1. gaseous AsFBr2, name: dibromofluoroarsine: ωB97M-V//ωB97X-D3(BJ) E(cation, optimized) − E(cation, neutral geometry) -0.31 eV, change in anion energy upon geometry optimization from the neutral structure -1.52 eV
2. gaseous As(NMe2), name: (dimethylamido)arsenic: ωB97M-V//ωB97X-D3(BJ) (remark: a ground state's spin is unsure) E(cation, optimized) − E(cation, neutral geometry) -0.26 eV, change in anion energy upon geometry optimization from the neutral structure -0.07 eV
3. gaseous Si(nPr)Cl, name: chloro(propyl)silicon: ωB97M-V//ωB97X-D3(BJ) E(cation, optimized) − E(cation, neutral geometry) -0.45 eV, change in anion energy upon geometry optimization from the neutral structure -0.26 eV
4. gaseous Se(OH)2, name: dihydroxoselenium: ωB97M-V//ωB97X-D3(BJ) E(cation, optimized) − E(cation, neutral geometry) -0.38 eV
5. gaseous Nb(NH2)4, name: tetraamidoniobium: ωB97M-V//ωB97X-D3(BJ) E(cation, optimized) − E(cation, neutral geometry) -0.68 eV
6. gaseous InF3(OMe2), name: (dimethyl ether)trifluoroindium: ωB97M-V//ωB97X-D3(BJ) change in cation energy upon optimization from the neutral structure to loosely bound fragments -1.51 eV, adiabatic minus vertical energy of the anion (relaxed anion is a loose complex of fragments) -1.39 eV
7. gaseous TaCl4(SMe), name: tetrachloro(methanethiolato)tantalum: ωB97M-V//ωB97X-D3(BJ) E(cation, optimized) − E(cation, neutral geometry) -0.95 eV, change in anion energy upon geometry optimization from the neutral structure -0.29 eV
8. gaseous SiF, name: fluorosilylidyne radical: ωB97M-V//ωB97X-D3(BJ) E(cation, optimized) − E(cation, neutral geometry) -0.11 eV, change in anion energy upon geometry optimization from the neutral structure -0.06 eV
9. gaseous InH2Cl, name: chlorodihydridoindium: ωB97M-V//ωB97X-D3(BJ) E(cation, optimized) − E(cation, neutral geometry) -0.40 eV, change in anion energy upon geometry optimization from the neutral structure -0.62 eV
10. gaseous c-C4F8O, name: octafluorotetrahydrofuran: ωB97M-V//ωB97X-D3(BJ) E(cation, optimized) − E(cation, neutral geometry) -0.88 eV
11. gaseous Al(iPr)2, name: diisopropylaluminium: ωB97M-V//ωB97X-D3(BJ) E(cation, optimized) − E(cation, neutral geometry) -0.76 eV, change in anion energy upon geometry optimization from the neutral structure -0.27 eV
12. gaseous MoCl2(NCMe), name: (acetonitrile)dichloromolybdenum: ωB97M-V//ωB97X-D3(BJ) energy of the rearranged cation relative to the cation at the neutral geometry -1.11 eV